DFT results

We ran r²SCAN+U+rVV10 on monoclinic Na2CeTiCl8 in P2/m and found that its magnetization M is 0.2 μB/atom. We ran DFT (r2SCAN) on orthorhombic K5(AsO4)F2 in Amm2 and found that its electric field gradient Vzz at As is -0.88 ×10²¹ V/m², its EFG asymmetry parameter η at the As site is 0.14, its As NQCC (absolute value) is 6.63 MHz, its highest As NQR frequency is 3.33 MHz, its electric field gradient Vzz at F is -1.37 ×10²¹ V/m² and its EFG asymmetry parameter η at the F site is 0.82. When monoclinic CeCI in C2/m is calculated with r²SCAN+rVV10, the magnitude of the Ce spin magnetic moment with spin-orbit coupling is 0.73 μ_B. When TaNb5C6 in C2/m is calculated with DFT (r2SCAN), the interband imaginary permittivity ε″ at 0.5 eV is 34, the interband imaginary permittivity ε″ at 0.75 eV is 30, the interband imaginary permittivity ε″ at 1 eV is 11, the interband imaginary permittivity ε″ at 1.25 eV is 8.2, the interband imaginary permittivity ε″ at 1.5 eV is 8.6 and the interband imaginary permittivity ε″ at 2 eV is 9.1. We ran r²SCAN with spin–orbit coupling on monoclinic K3TlBi2S6 in C2/m and found that its SOC-corrected r2SCAN band gap is 1.36 eV. When triclinic NaBrCl3 in P1 is calculated with r²SCAN+rVV10, the mean Bader effective charge QB of Na is 0.90 e, the mean Bader effective charge QB of Br is 0.16 e and the mean Bader effective charge QB of Cl is -0.35 e. When hexagonal ScPt2In in P6_3/mmc is calculated with DFT (r2SCAN) (remark: metallic, and in good metals electrons carry most of the heat), the electron thermal conductivity ke at room temperature (WF law) is 31 W/m-K, the B/G is 5.17, the longitudinal sound velocity is 3.91 km/s, the shear sound velocity is 1.53 km/s, the mean acoustic wave velocity is 1.74 km/s, the θD is 195 K and the minimum lattice contribution to the thermal conductivity is 0.55 W/m-K. When orthorhombic WPd4Cu in Pmmm is calculated with DFT (r2SCAN), the real part of the dielectric constant at a wavelength of 633 nm is -4.3 and the ε″(633 nm) is 30. When Y5Ge3S in P63/mcm is calculated with DFT (r2SCAN), the volume is 24 Å^3/atom. When orthorhombic MgZn10In in Pmmm is calculated with DFT (r2SCAN), the real part of the dielectric constant at a wavelength of 633 nm is -28 and the ε″(633 nm) is 26. We ran r²SCAN+rVV10 on RbLuGeSe3 in P21/m and found that its electron effective mass along b is 0.15 m0, its effective electron mass at 4° to the a direction is 1.7 m0 and its conduction-band effective mass at 4° from the normal to the (001) plane is 14 m0. When tetragonal CoIrSi in P4/nmm is calculated with DFT (r2SCAN), the CIE L* is 78, the colour parameter a* is 1, the b* coordinate in CIELAB colour space is 3 and the metric chroma C*ab is 3. We ran DFT (r2SCAN) on RhAuZn4 in Immm and found that its average Bader volume of Rh is 17.5 Å³, its average Bader volume of Au is 19.4 Å³ and its average Bader volume of Zn is 12.0 Å³. When monoclinic Ag6AuS4 in Cm is calculated with DFT (r2SCAN), the computed band-gap energy is 0.0 eV. We ran r²SCAN+U on triclinic Sr2CrNpO6 in P-1 and found that its distance between the nearest chromium and oxygen atoms is 2.00 Å, its distance between the nearest neptunium and oxygen atoms is 2.12 Å and its distance between the nearest strontium and oxygen atoms is 2.53 Å. When hexagonal Hf3Cu4Ge2 in P-62m is calculated with DFT (r2SCAN), the reflectivity at 450 nm is 51 %, the reflectivity at 550 nm is 50 %, the reflectivity at 633 nm is 49 % and the reflectivity at 650 nm is 49 %.